{"formula": "C9H12BrN3O4S", "sg": "P-1", "xc": "r²SCAN+rVV10", "unsigned quadrupole coupling constant (QCC) of Br [MHz]": 568, "position of the highest-frequency peak in the bromine NQR spectrum [MHz]": 285}
{"formula": "In3 La10 Sb3", "sg": "No. 189", "xc": "r²SCAN", "dNN(La–La) [Å]": 3.15, "minimum La–Sb interatomic distance [Å]": 3.24, "minimum La–In interatomic distance [Å]": 3.25}
{"formula": "ScZr4As5", "sg": "Immm", "xc": "r²SCAN", "bare plasma frequency ωpl [eV]": 4.80, "root-mean-square Fermi velocity [×10⁵ m/s]": 6.31, "figure of merit ρ0λ [×10⁻¹⁶ Ω m²]": 14.3, "ωp,min [eV]": 4.10, "highest plasma frequency ωp in any direction [eV]": 5.55, "figure of merit ρλ along the optimal transport axis [×10⁻¹⁶ Ω m²]": 11.2}
{"formula": "La3 Pd4 Zn4", "sg": "No. 12", "xc": "r²SCAN", "perceptual lightness L*": 79, "a* (CIELAB colour)": 5, "b*": 8, "chroma (C*ab)": 9}
{"formula": "Cu3 Ni2", "sg": "No. 166", "xc": "r²SCAN", "bare plasma frequency ωpl [eV]": 6.24, "root-mean-square Fermi velocity [×10⁵ m/s]": 5.57, "figure of merit ρ0λ [×10⁻¹⁶ Ω m²]": 7.51, "ωp,min [eV]": 5.72, "highest plasma frequency ωp in any direction [eV]": 6.48, "figure of merit ρλ along the optimal transport axis [×10⁻¹⁶ Ω m²]": 6.71}
{"formula": "Mg1 Pd5 Pt6", "sg": "No. 71", "xc": "r²SCAN", "unscreened intraband plasma energy [eV]": 4.59, "smallest principal Drude plasma energy ħω_p [eV]": 4.19, "−ε1/ε2 at 633 nm": 0.94, "solar absorptance at zero transmittance [%]": 24, "luminous transmittance of a 10 nm thick film [%]": 20, "bandwidth of hyperbolic dispersion [eV]": 0.00}
{"formula": "Ca1 Sr3 Zn4", "sg": "No. 123", "xc": "r²SCAN", "K0 [GPa]": 30}
{"formula": "La2NiSb", "sg": "Pnma", "xc": "r²SCAN+rVV10", "Sb 5s orbital occupancy per atom": 1.5, "band center ε_5s − EF of occupied Sb states [eV]": -9.42, "Sb 5p orbital occupancy per atom": 3.7, "band center ε_5p − EF of occupied Sb states [eV]": -2.67}
{"formula": "Al1 Ca1 Pd4 Sn2", "sg": "No. 166", "xc": "r²SCAN", "density of states at the Fermi energy [per eV per atom]": 0.38}
{"formula": "In3SeS3", "sg": "I-43m", "xc": "r²SCAN", "volume per atom [Å³/atom]": 23.3}
{"formula": "Mg1 S3 Zn2", "sg": "No. 44", "xc": "r²SCAN", "modulus of rigidity (G) [GPa]": 29.1, "modulus of elasticity [GPa]": 76.9, "Poisson's ratio σ": 0.32, "theoretical density [g/cm³]": 3.38, "bulk modulus (K) [GPa]": 71.4, "universal elastic anisotropy index": 1.0}
{"formula": "Cl9 Cs3 Nb2", "sg": "No. 194", "xc": "HSE", "computed smallest valence-to-conduction band separation at the same k-point [eV]": 1.32}